First-principles data

r²SCAN predicts that Ti4N3O [Cmmm, no. 65] has a ρ(300 K) of 23.1 μΩ-cm. r²SCAN predicts that CaIn2Si2 [P-3m1, no. 164] (remark: doubtful) has a ρ(300 K) of 55.7 μΩ-cm. r²SCAN gives Ti4AuAsN2 [P-6m2, no. 187] a ρ(300 K) of 35.3 μΩ-cm. r²SCAN predicts that body-centered cubic Mo (+1.5% axial strain in the [001] direction) has a ρ(300 K) of 5.6 μΩ-cm. When unstrained Mo (bcc, Im-3m) is measured, the resistivity is 5.2 μΩ cm (273 K). PBEsol gives Zr6Ga2P [P-62m, no. 189] a ρ(300 K) of 69.1 μΩ-cm. PBEsol predicts that Sc2AgSn [Fm-3m, no. 225] (remark: doubtful: two programs disagree under PBEsol) has a ρ(300 K) of 95.2 μΩ-cm. r²SCAN gives Zr3C2 [R-3c] a ρ(300 K) of 61.0 μΩ-cm. PBEsol predicts that MnP-type NiSi [Pnma, no. 62] has a ρ(300 K) of 8.6 μΩ-cm. Experimentally, NiSi (Pnma) has a resistivity of 20.2 μΩ cm (293 K).